DFT results

crystal & space group & case & experiment & method & remark & result \\
\hline
monoclinic copper germanium sulphide & - & at 300 kelvin & thermal conductivity = 1.2 W/(m K) (polycrystal, 298 K) & r2SCAN & - & lattice contribution to the thermal conductivity parallel to a 6.2 W/m·K; b-axis lattice thermal conductivity 6.0 W/m·K; LTC along the c-axis 6.2 W/m·K \\
Ga2S3 & Cmc21 & at 600 K & - & r2SCAN+rVV10 & - & LTC along the c-axis 2.2 W/m·K \\
W$_{2}$CuYO$_{8}$ & P2/c & at 300 kelvin & - & r2SCAN & - & lattice contribution to the thermal conductivity parallel to a 2.2 W/m·K; b-axis lattice thermal conductivity 1.1 W/m·K; LTC along the c-axis 1.5 W/m·K \\
rhombohedral sodium niobium oxide & R3c & at 300 kelvin & - & r2SCAN & - & phononic part of the thermal conductivity 3.8 W/m·K; isotope-pure lattice thermal conductivity (LTC) 3.8 W/m·K; lattice thermal conductivity at a grain size of 100 nm 3.3 W/m·K; lattice thermal diffusivity α$_{L}$ 1.4 mm²/s; constant-volume heat capacity 2.73 MJ/(m³ K); heat-capacity-weighted phonon–phonon linewidth in per cent of frequency 3.2 \\
Ta$_{7}$GdO$_{19}$ & P-6c2 & at 300 kelvin & - & r2SCAN & - & phononic part of the thermal conductivity 2.4 W/m·K; isotope-pure lattice thermal conductivity (LTC) 2.4 W/m·K; lattice thermal conductivity at a grain size of 100 nm 1.8 W/m·K; lattice thermal diffusivity α$_{L}$ 0.95 mm²/s; constant-volume heat capacity 2.51 MJ/(m³ K); heat-capacity-weighted phonon–phonon linewidth in per cent of frequency 4.9 \\
In$_{4}$Sc$_{2}$O$_{9}$ & P-3c1 & at 600 kelvin & - & r2SCAN & - & phononic part of the thermal conductivity 4.9 W/m·K; isotope-pure lattice thermal conductivity (LTC) 4.9 W/m·K; lattice thermal conductivity at a grain size of 100 nm 3.4 W/m·K; lattice thermal diffusivity α$_{L}$ 1.6 mm²/s; constant-volume heat capacity 3.13 MJ/(m³ K); heat-capacity-weighted phonon–phonon linewidth in per cent of frequency 4.1 \\
PtFeSr$_{4}$O$_{8}$ & Cmmm & at 300 kelvin & - & r2SCAN+U & - & lattice contribution to the thermal conductivity parallel to a 3.0 W/m·K; b-axis lattice thermal conductivity 2.9 W/m·K; LTC along the c-axis 3.1 W/m·K \\
Mg2FeNbO6 & R3 & at 300 K & - & r2SCAN+U & - & phononic part of the thermal conductivity 7.7 W/m·K; isotope-pure lattice thermal conductivity (LTC) 7.8 W/m·K; lattice thermal conductivity at a grain size of 100 nm 4.9 W/m·K; lattice thermal diffusivity α$_{L}$ 2.6 mm²/s; constant-volume heat capacity 2.94 MJ/(m³ K); heat-capacity-weighted phonon–phonon linewidth in per cent of frequency 1.7 \\
La2O2Te & I4/mmm & at 300 K & - & r2SCAN & - & phononic part of the thermal conductivity 7.8 W/m·K; isotope-pure lattice thermal conductivity (LTC) 7.9 W/m·K; lattice thermal conductivity at a grain size of 100 nm 5.6 W/m·K; lattice thermal diffusivity α$_{L}$ 4.7 mm²/s; constant-volume heat capacity 1.65 MJ/(m³ K); heat-capacity-weighted phonon–phonon linewidth in per cent of frequency 1.6 \\
In$_{2}$CuS$_{4}$ & I-4 & at 300 kelvin & - & r2SCAN & metallic, and in good metals electrons carry most of the heat; the lattice part leaves out scattering by electrons, so may be too high & lattice contribution to the thermal conductivity parallel to a 3.3 W/m·K; b-axis lattice thermal conductivity 3.3 W/m·K; LTC along the c-axis 4.5 W/m·K \\
Be$_{2}$Y$_{2}$GeO$_{7}$ & P-42$_{1}$m & at 300 kelvin & - & r2SCAN & - & lattice contribution to the thermal conductivity parallel to a 5.0 W/m·K; b-axis lattice thermal conductivity 5.0 W/m·K; LTC along the c-axis 6.0 W/m·K \\
LiSr3As2H & Pnma & at 600 K & - & r2SCAN & - & lattice contribution to the thermal conductivity parallel to a 1.2 W/m·K; b-axis lattice thermal conductivity 1.4 W/m·K; LTC along the c-axis 0.88 W/m·K \\
Bi$_{2}$EuCaCs$_{2}$ & P-4m2 & at 300 kelvin & - & r2SCAN+rVV10 & - & phononic part of the thermal conductivity 1.1 W/m·K; isotope-pure lattice thermal conductivity (LTC) 1.1 W/m·K; lattice thermal conductivity at a grain size of 100 nm 0.77 W/m·K; lattice thermal diffusivity α$_{L}$ 1.2 mm²/s; constant-volume heat capacity 0.89 MJ/(m³ K); heat-capacity-weighted phonon–phonon linewidth in per cent of frequency 1.8 \\
ordered Mg$_{0.5}$Cd$_{0.25}$Zn$_{0.25}$O & I-42m & at 600 kelvin & - & r2SCAN & - & phononic part of the thermal conductivity 9.8 W/m·K; isotope-pure lattice thermal conductivity (LTC) 10 W/m·K; lattice thermal conductivity at a grain size of 100 nm 6.8 W/m·K; lattice thermal diffusivity α$_{L}$ 3.3 mm²/s; constant-volume heat capacity 3.02 MJ/(m³ K); heat-capacity-weighted phonon–phonon linewidth in per cent of frequency 2.2 \\
NiFeTi$_{2}$Sb$_{2}$ & R3m & at 600 kelvin & - & r2SCAN & - & phononic part of the thermal conductivity 8.1 W/m·K; isotope-pure lattice thermal conductivity (LTC) 8.2 W/m·K; lattice thermal conductivity at a grain size of 100 nm 5.5 W/m·K; lattice thermal diffusivity α$_{L}$ 3.4 mm²/s; constant-volume heat capacity 2.39 MJ/(m³ K); heat-capacity-weighted phonon–phonon linewidth in per cent of frequency 1.0 \\
TiO2-II & Pbcn & at 300 K & TiO2 (phase not stated): thermal conductivity = 0.09 W/(cm K) (273 K) & r2SCAN & - & phononic part of the thermal conductivity 7.6 W/m·K; isotope-pure lattice thermal conductivity (LTC) 7.6 W/m·K; lattice thermal conductivity at a grain size of 100 nm 5.7 W/m·K; lattice thermal diffusivity α$_{L}$ 2.5 mm²/s; constant-volume heat capacity 3.00 MJ/(m³ K); heat-capacity-weighted phonon–phonon linewidth in per cent of frequency 2.8 \\
ZnKP & P6$_{3}$/mmc & at 600 kelvin & - & r2SCAN & - & lattice contribution to the thermal conductivity parallel to a 3.5 W/m·K; b-axis lattice thermal conductivity 3.5 W/m·K; LTC along the c-axis 1.2 W/m·K \\
Cd4Te3S & Pmn21 & at 300 K & - & r2SCAN+rVV10 & - & lattice contribution to the thermal conductivity parallel to a 2.7 W/m·K; b-axis lattice thermal conductivity 2.6 W/m·K; LTC along the c-axis 3.1 W/m·K \\
TaNa$_{5}$O$_{5}$ & C2/c & at 300 kelvin & - & r2SCAN & - & lattice contribution to the thermal conductivity parallel to a 3.5 W/m·K; b-axis lattice thermal conductivity 2.6 W/m·K; LTC along the c-axis 2.9 W/m·K \\
spinel CdY$_{2}$Se$_{4}$ & - & at 600 kelvin & - & r2SCAN+rVV10 & - & phononic part of the thermal conductivity 1.7 W/m·K; isotope-pure lattice thermal conductivity (LTC) 1.7 W/m·K; lattice thermal conductivity at a grain size of 100 nm 1.1 W/m·K; lattice thermal diffusivity α$_{L}$ 1.2 mm²/s; constant-volume heat capacity 1.44 MJ/(m³ K); heat-capacity-weighted phonon–phonon linewidth in per cent of frequency 3.9 \\
Zn$_{2}$Ba$_{2}$P$_{2}$O & C2/m & at 300 kelvin & - & r2SCAN & - & phononic part of the thermal conductivity 3.0 W/m·K; isotope-pure lattice thermal conductivity (LTC) 3.0 W/m·K; lattice thermal conductivity at a grain size of 100 nm 2.0 W/m·K; lattice thermal diffusivity α$_{L}$ 1.7 mm²/s; constant-volume heat capacity 1.79 MJ/(m³ K); heat-capacity-weighted phonon–phonon linewidth in per cent of frequency 3.4 \\
Tl2SiS3 & P-1 & at 300 K & - & r2SCAN+rVV10 & - & lattice contribution to the thermal conductivity parallel to a 0.44 W/m·K; b-axis lattice thermal conductivity 0.45 W/m·K; LTC along the c-axis 0.50 W/m·K \\
yttrium orthoborate & P-1 & at 300 kelvin & - & r2SCAN & - & lattice contribution to the thermal conductivity parallel to a 3.8 W/m·K; b-axis lattice thermal conductivity 4.0 W/m·K; LTC along the c-axis 3.5 W/m·K \\
MgHgSi2As4 & I-4 & at 300 K & - & r2SCAN & - & lattice contribution to the thermal conductivity parallel to a 3.7 W/m·K; b-axis lattice thermal conductivity 3.7 W/m·K; LTC along the c-axis 3.2 W/m·K \\
Hf$_{2}$Gd$_{2}$O$_{5}$S$_{2}$ & I4/mmm & at 600 kelvin & - & r2SCAN & - & phononic part of the thermal conductivity 3.4 W/m·K; isotope-pure lattice thermal conductivity (LTC) 3.4 W/m·K; lattice thermal conductivity at a grain size of 100 nm 2.6 W/m·K; lattice thermal diffusivity α$_{L}$ 1.5 mm²/s; constant-volume heat capacity 2.35 MJ/(m³ K); heat-capacity-weighted phonon–phonon linewidth in per cent of frequency 5.5 \\
SnCsS$_{3}$ & P-1 & at 300 kelvin & - & r2SCAN+rVV10 & - & phononic part of the thermal conductivity 1.2 W/m·K; isotope-pure lattice thermal conductivity (LTC) 1.2 W/m·K; lattice thermal conductivity at a grain size of 100 nm 0.93 W/m·K; lattice thermal diffusivity α$_{L}$ 0.94 mm²/s; constant-volume heat capacity 1.27 MJ/(m³ K); heat-capacity-weighted phonon–phonon linewidth in per cent of frequency 3.7 \\
AlInZnO$_{4}$ & Cmcm & at 600 kelvin & - & r2SCAN & - & lattice contribution to the thermal conductivity parallel to a 6.8 W/m·K; b-axis lattice thermal conductivity 7.4 W/m·K; LTC along the c-axis 9.3 W/m·K \\
Sc$_{2}$SrBa$_{2}$O$_{6}$ & I4/mmm & at 600 kelvin & - & r2SCAN & - & lattice contribution to the thermal conductivity parallel to a 2.6 W/m·K; b-axis lattice thermal conductivity 2.6 W/m·K; LTC along the c-axis 1.4 W/m·K \\
CuSrSb & P6$_{3}$/mmc & at 300 kelvin & - & r2SCAN+rVV10 & - & lattice contribution to the thermal conductivity parallel to a 6.0 W/m·K; b-axis lattice thermal conductivity 6.0 W/m·K; LTC along the c-axis 3.4 W/m·K \\
GaLaBaO$_{4}$ & P2$_{1}$2$_{1}$2$_{1}$ & at 300 kelvin & - & r2SCAN & - & phononic part of the thermal conductivity 2.0 W/m·K; isotope-pure lattice thermal conductivity (LTC) 2.0 W/m·K; lattice thermal conductivity at a grain size of 100 nm 1.6 W/m·K; lattice thermal diffusivity α$_{L}$ 0.91 mm²/s; constant-volume heat capacity 2.25 MJ/(m³ K); heat-capacity-weighted phonon–phonon linewidth in per cent of frequency 3.1 \\
Al$_{2}$BaP$_{2}$ & P2$_{1}$/c & at 300 kelvin & - & r2SCAN & - & phononic part of the thermal conductivity 3.3 W/m·K; isotope-pure lattice thermal conductivity (LTC) 3.3 W/m·K; lattice thermal conductivity at a grain size of 100 nm 1.9 W/m·K; lattice thermal diffusivity α$_{L}$ 2.2 mm²/s; constant-volume heat capacity 1.51 MJ/(m³ K); heat-capacity-weighted phonon–phonon linewidth in per cent of frequency 1.3 \\
lanthanum heptatantalate & P-6c2 & at 300 kelvin & - & r2SCAN & - & phononic part of the thermal conductivity 1.8 W/m·K; isotope-pure lattice thermal conductivity (LTC) 1.8 W/m·K; lattice thermal conductivity at a grain size of 100 nm 1.5 W/m·K; lattice thermal diffusivity α$_{L}$ 0.73 mm²/s; constant-volume heat capacity 2.48 MJ/(m³ K); heat-capacity-weighted phonon–phonon linewidth in per cent of frequency 6.9 \\